When Pb3ZrTi2O9 (space group P4mm) (+3% [110] uniaxial strain, lateral dimensions fixed) is calculated with PBE, the mean distance to the nearest neighbour is 2.042 Å, the shortest distance from O to its first shell of neighbours is 1.734 Å and the longest distance from O to its first shell of neighbours is 2.095 Å. We ran LDA on Co (cobalt) (space group Cmcm) and found that its density of states within about 0.2 eV of the Fermi level is 1.441 states/eV per atom, its mean Fermi velocity is 2.734 10⁵ m/s, its spin polarisation near the Fermi level is -4.94 %, its largest spin moment on one atom is 1.310 μB and its energy relative to the I4/mmm structure is 143.4 meV/atom. As measured, Co (P63/mmc) has an ordered moment of 1.72 μB (for Co, 0 K, neutron diffraction). We ran PBE on TaNbO5 (space group P2/m) and found that its calculated smallest direct gap is 2.682 eV. When antiperovskite Cr3GaN (space group Pm-3m) (-3.6% biaxial strain parallel to (001)) is calculated with SevenNet-0 (machine-learned potential) (remark: without LO-TO splitting), the highest zone-center phonon frequency is 725 cm⁻¹. When rutile manganese(II) fluoride is calculated with revPBE, the calculated band gap is 2.30 eV. As measured, MnF2 (P42/mnm) has a band gap of 9.0 eV (rutile). We ran PBEsol on RuCoPtSi6 (space group I4mm) and found that its volume is 14.4 Å³ per atom. When WMoN2 (space group Imm2) (+2% [100] uniaxial strain) is calculated with PET-OMAD-S (machine-learned potential), the energy relative to the unstrained cell is 4.143 meV/atom and the uniaxial stress, positive in tension is 6.549 GPa. We ran PBEsol on Al3BN4 (space group P-43m) and found that its lowest optical phonon at the zone centre (negative if imaginary) is 332.3 cm⁻¹, its mean electronic relative permittivity is 4.887, its long-wavelength refractive index (mean over directions) is 2.211 and its birefringence (extraordinary less ordinary index) is 0.000. We ran optB88-vdW on BaZrS3 (barium zirconium sulfide) (space group P63/mmc) (remark: doubtful: it includes the strain energy of another functional's geometry) and found that its formation energy is -2.03 eV per atom. When ScTaO4 (space group C2/c) is calculated with r2SCAN0, the calculated band gap is 6.50 eV. We ran r2SCAN on RbAgO (space group I4/mmm) (initially I-4m2) and found that its energy relative to the I4/mmm structure is 0.00 meV/atom. We ran MACE-MPA-0 (machine-learned potential) on Cd3Mg3S5Se (space group P3m1) and found that its elastic constant C44 is 13.75 GPa, its Poisson's ratio (Hill average) is 0.359, its longitudinal speed of sound in a polycrystal is 4.552 km/s, its transverse speed of sound in a polycrystal is 2.137 km/s and its elastic Debye temperature is 243.5 K. We ran PET-OMat-S (machine-learned potential) on GaAl5Sb3As3 (space group P3m1) and found that its lowest optical phonon at the zone centre (negative if imaginary) is 35.66 cm⁻¹. When In3AlPAs3 (space group R3m) (under biaxial strain of +1.5% in the (0001) plane, other dimensions fixed) is calculated with PBE+D3(BJ), the mean electron effective mass is 0.03 electron masses. When thortveitite-type Mg2As2O7 (space group C2/m) is calculated with PBE0@PBE, the calculated smallest direct gap is 5.838 eV. When lacunar spinel Mo4GaSe8 (+1.6% biaxial strain parallel to (001)) is calculated with PBE (remark: doubtful: the smearing may have much effect on the result), the net magnetic moment is 0.08 μB per atom.